We ran ωB97M-V/C-PCM//B3LYP-D4 on aqueous Si-O scission with H3PO4 as the etching species (SiH2(GeH3)-OH cluster for SiGe) (1 M etchant, +3 explicit H2O, direct reaction, no adduct formed) (remark: this method missed its lab check) and found that its effective activation Gibbs energy at 25 °C (maximum rise above the lowest preceding minimum, reactants included) is 80.5 kJ mol⁻¹ and its log₁₀(k_TST/s⁻¹) per bond (25 °C, [etchant] = 1 M) is -1.3.
We ran r²SCAN on r²SCAN+rVV10 geometries on reacted dicobalt hexacarbonyl tert-butylacetylene (rearranged) on clean m-HfO2(-111) (adsorbate coverage of 0.76 per nm²) (remark: other products may be lower) and found that its adsorbate-induced vacuum level shift relative to the adsorbate-free surface is -0.90 eV.
When the ligand redistribution WH(CH3)5(g) + AlH3(g) → WH2(CH3)4(g) + AlH2(CH3)(g) is calculated with CCSD(T)//ωB97X-D3(BJ) (remark: not checked against measurements), the enthalpy change of the reaction at 298 K is -47.2 kJ mol⁻¹.
We ran PBEsol on Cu2LaSi2 in I4/mmm (remark: not checked against measurements) and found that its ρ₀λ product along a (constant mean free path approximation) is 16.0 ×10⁻¹⁶ Ω m², its ρ₀λ product along c (constant mean free path approximation) is 13.6 ×10⁻¹⁶ Ω m² and its directionally averaged resistivity–mean free path product, constant-λ approximation is 15.1 ×10⁻¹⁶ Ω m².
When a silver dopant on a silicon site (Ag_Si) in alpha-quartz SiO2 in P3221 (charge +1, spin 1, about C1 symmetry, nucleus: O with 2 Si at 1.60 to 1.62 Å, 2.54 Å from the atom with the most spin) is calculated with HSE06 (remark: a lower, rearranged state exists; may be spin-contaminated), the ¹⁷O principal hyperfine coupling constant (smallest in magnitude) is 5.48 MHz, the ¹⁷O A-tensor eigenvalue of intermediate magnitude is 5.51 MHz, the ¹⁷O principal hyperfine coupling constant (largest in magnitude) is -15.0 MHz and the A_iso^core(¹⁷O) is 5.60 MHz.
When the reaction cyclo[CH2CH2CH2CH2CH2]* → cyclo[CH2CH2CH2CH2CH]* + H* on Si/Ti-terminated C54-TiSi2(131) (axes a < b < c) is calculated with RPBE//rev-vdW-DF2, the saddle-point energy with respect to the gaseous reactant is 1.04 eV.
We ran HSE06 on an N dangling bond (backed by two Si) with added H near the interface of Si3N4 on the polar faces of Al0.25Ga0.75N (Si3N4/Al0.25Ga0.75N interface #2 (N-polar, (000-1)), 4.6 Å on the amorphous Si3N4 side) (remark: one site in one model; a lower structure may be missing; not checked against measurements) and found that its binding energy of H relative to a free H atom (positive if bound), charge state 0 before and after binding is 4.74 eV, its E_bind(H) (isolated-atom reference, exothermic positive, EF at midgap of Al0.25Ga0.75N) is 4.47 eV and its binding energy with respect to free atomic hydrogen for a Fermi level at the Al0.25Ga0.75N conduction-band edge (positive means favourable) is 2.61 eV.
When interstitial B at the coincidence interface of Al-terminated θ-CuAl2(001) with Ti(0001) (one impurity atom per 1.08 nm², near-coincidence match of 3:15 surface cells, in-plane rotation 15°, misfit accommodated by straining the titanium 0.1% and -3.6%) is calculated with PBEsol (remark: not checked against measurements; an idealized interface, with no sites tried inside the Ti; the partner has distorted; may depend strongly on the coverage; the interface was relaxed in a higher electronic state), the segregation energy at the most stable site, relative to an interstitial site in bulk CuAl2 (negative = favourable) is -2.50 eV.
We ran DD-PBE0 on HSE06 geometries on a nickel dopant on a silicon site (Ni_Si) in zinc blende Si0.5Ge0.5 (an ordered alloy, charge +1, spin 1/2, about C3v symmetry, nucleus: Ge with 1 Ni at 2.31 Å and 3 Si at 2.41 Å, 2.31 Å from the atom with the most spin) (remark: sensitive to the k-mesh) and found that its net unpaired spin inside the atomic Voronoi polyhedron is 0.160 electrons.
We ran harmonic transition-state theory on optB88-vdW//rev-vdW-DF2 on the surface step CpRh(cod)* → CpRh(cyclo[CCH2CH2CHCHCH2CH2CH])* + H* on the Rh(211) surface (cod: 1,5-cyclooctadiene) (remark: the same calculation in rev-vdW-DF2 missed its lab check on barriers; an adsorbate's ring lies on the surface, and has nearly left its metal) and found that its log10 of the forward rate constant in s⁻¹ at 200 °C is 9.5, its log10 of the forward rate constant in s⁻¹ at 300 °C is 10.2, its log10 of the forward rate constant in s⁻¹ at 400 °C is 10.6 and its log10 of the backward rate constant in site⁻¹ s⁻¹ at 300 °C and unit coverages is -4.4.
When the hydrogen-oxygen pair (H_i–O_i) in bixbyite Y2O3 (charge state +1, C1 symmetry) is calculated with r2SCAN (remark: the structure may be metastable in r2SCAN), the d(H–O) at the defect is 0.987 Å, the H...O separation between the hydrogen of the defect and the closest acceptor it points towards is 1.91 Å, the length of the defect's O-O bond is 1.478 Å and the total spin magnetic moment is 0 μ_B.
We ran r²SCAN+rVV10 on the etch step (*Ge)GeF3 + H2O(g) → *GeH + GeF3(OH)(g) (H2O breaking the last Ge-Ge back bond; once the site has reacted with 2 HF) on hydrogen-terminated germanium (110) with one Ge-H bond per top-layer atom (periodic slab with a lateral area of 1.36 nm²) (remark: its k-points omit Γ, so the gap may be too wide) and found that its vacuum-referenced highest occupied eigenvalue of the slab prior to the step is -5.46 eV and its E_LUMO (slab, before reaction, vs. vacuum) is -3.72 eV.
We ran r²SCAN ΔSCF on r²SCAN+rVV10 geometries on a surface Ga atom (bonded to 3 As, and to N of the adsorbate; 0.1 Å below the adsorbate-free surface's top heavy atom; one of 2 alike) beside the adsorbed product of the step Ti(NMe2)4 → Ti(NMe2)3* + NMe2* on clean GaAs(110) (adsorbate coverage of 0.74 per nm²) (remark: its lab check passed, but had no case like this; its calibration, in a metal, may not carry over; the product may have lower forms) and found that its Ga 2p3/2 core-level binding energy (CLBE, from the surface's pre-adsorption vacuum level, aligned to one measured peak) is 1121.60 eV.
When the sulfur-fluorine pair (S_C–F_i) in 4H-SiC (4H polytype, charge 0, spin 1/2, on the hexagonal site of C, about Cs symmetry, nucleus: S with 4 Si at 2.16 to 2.25 Å and 1 F at 2.26 Å, part of the defect, 2.16 Å from the atom with the most spin) is calculated with PBEsol on HSE06 geometries (remark: probably depends on the cell's size; a mean over unlike nuclei or directions), the quadrupole coupling constant (QCC) eQV_zz/h for sulfur-33 is 4.74 MHz and the net unpaired spin inside the atomic Voronoi polyhedron is 0.025 electrons.
When Al replacing In near the interface of an amorphous Al2O3 layer on amorphous In3GaZn2O8 (z = 0.1 Å into a-Al2O3 (z = 0 at interface 1), bonding neighbors: 5 O) is calculated with HISS (remark: one site in one model; a metastable level in HSE06; involves a charge at which the stack's own anions bond to each other; the same calculation in HSE06 missed its lab check), the Fermi level above the amorphous In3GaZn2O8 VBM at which charge states +2 and +1 have equal formation energy is 1.81 eV.
When the reaction Al(CH3)2Cl* → Al(CH3)Cl* + CH3* on Al/Ni-terminated NiAl(110) precovered with 2.4 dmap per nm² (1.64 nm² cell, dmap: 1-dimethylamino-2-propoxide) is calculated with harmonic transition-state theory on optB88-vdW//rev-vdW-DF2 (remark: the same calculation in rev-vdW-DF2 missed its lab check on clean surfaces' barriers; the layer has a lower arrangement that the search missed; the barrier may be too high, as the path starts above the reactants' lowest state; the layer rearranges into a higher form than its reference, and a lower one may exist; any barrier to entering the layer is left out; may be too fast, as any rise to the separated fragments isn't counted), the log10 of the unblocked reaction probability per gas-surface encounter at 300 °C (no blocking by the layer) is -3.2.